Calculated properties

NaCa₂CsCl₆ (sodium calcium cesium chloride) [R3], lattice parameters set to NaSr₂CsCl₆ values by PBEsol (remark: without LO-TO splitting) => highest phonon wavenumber at q = 0 (without LO–TO splitting) 226 cm-1